Calculated properties

r2SCAN with half a core hole run on amorphous InGaZnO4 of low density (4.75 g/cm³), O atom (of those within 4 Å) whose 1s level changes most at an O vacancy (charge +2) (remark: such values missed their lab check; a learned potential made the glass; some sites aren't minima in HSE06; some sites include a lasting rearrangement of the glass) finished: photon energy at which the O K-edge cross-section first reaches 0.25 Mb, averaged over the 3 sites bonded to 3 In and 1 Zn (1 eV broadening, calibrated to the measured ZnO peak) = 530.78 eV, photon energy at which the O K-edge cross-section first reaches 0.25 Mb, averaged over the 6 sites bonded to 1 In and 2 Ga (1 eV broadening, calibrated to the measured ZnO peak) = 531.94 eV, site-averaged O K-edge XANES onset energy (5 sites with 1 In, 1 Ga, and 1 Zn nearest neighbors, 0.25 Mb cross-section criterion, 1 eV broadening, energy scale aligned with the measured ZnO peak) = 531.95 eV, normalized first moment of the O K-edge absorption spectrum over 528–548 eV (1 eV broadening, calibrated to the measured ZnO peak, 36-site average) = 538.73 eV, centroid energy E_c of the O K-edge X-ray absorption spectrum (integration window 528–548 eV, 1 eV broadening, measured ZnO peak as energy calibrant, smallest value for 36 sites) = 538.13 eV, O K-edge absorption centroid (528–548 eV, 1 eV broadening, calibrated to the measured ZnO peak, maximum over 36 sites) = 539.35 eV